[r2SCAN meta-GGA] monoclinic Ca2Pt2Ge (space group C2/c): formation energy = -1.03 eV per atom
[r²SCAN+rVV10] trigonal BaInSb (space group P3m1): formation energy = -0.85 eV per atom
[r²SCAN+rVV10] orthorhombic Mg2ZnS3 (space group Cmc21): formation energy = -1.41 eV per atom
[r2SCAN meta-GGA] Ti3Mo3B4 (space group Amm2): formation energy = -0.71 eV per atom
[r2SCAN meta-GGA] Ti4NbIn3 (space group I4/mmm): formation energy = -0.23 eV per atom
[r²SCAN+U] triclinic Cu4Mo5O17 (space group P-1): formation energy = -1.60 eV per atom
[r2SCAN meta-GGA] cubic Zr3SnO8 (space group P-43m): formation energy = -3.23 eV per atom
[r2SCAN meta-GGA] tetragonal CaPt4Si2 (space group P42/mnm): formation energy = -0.92 eV per atom
[r2SCAN meta-GGA] LuPaO4 (space group P4/mmm): formation energy = -3.98 eV per atom
[r2SCAN meta-GGA] CsN2 (space group Immm): formation energy = -0.23 eV per atom
[HSE06 hybrid DFT] orthorhombic NaGdTi2O6 (space group Pmn21): formation energy = -3.14 eV per atom
[r2SCAN meta-GGA] tetragonal LaMg2H7 (space group P41212): formation energy = -0.43 eV per atom
[r2SCAN meta-GGA] rhombohedral ordered Ba0.5Sr0.5O (space group R-3m): formation energy = -2.85 eV per atom
[r²SCAN+U] Ba2Cr2Ti4O13 (space group C2/m): formation energy = -3.15 eV per atom
[r²SCAN+rVV10] Ag2CdSiS4 (space group Pmn21): formation energy = -0.56 eV per atom
[r²SCAN+U] Ba2Ti3O8 (space group C2/c): formation energy = -3.33 eV per atom
[r2SCAN meta-GGA] orthorhombic Cs2S3 (space group Cmc21): formation energy = -0.99 eV per atom
[DFT (PBEsol)] rhombohedral TiVH4 (space group R-3m): formation energy = -0.44 eV per atom
[r²SCAN+D4] monoclinic C6ON4 (space group P21/c): formation energy = 0.56 eV per atom
[r2SCAN meta-GGA] monoclinic Ag2HgGeTeSe3 (space group Cm): formation energy = -0.21 eV per atom
[r²SCAN+rVV10] trigonal ordered CdSe0.8S0.2 (space group P3m1): formation energy = -0.73 eV per atom
[r²SCAN+rVV10] rhombohedral Bi2TeS2 (space group R3m): formation energy = -0.38 eV per atom
[r2SCAN meta-GGA] ZrNi2ZnAl4 (space group I4/mmm): formation energy = -0.57 eV per atom
[r²SCAN+rVV10] monoclinic HfMoSb4 (space group Cm): formation energy = -0.26 eV per atom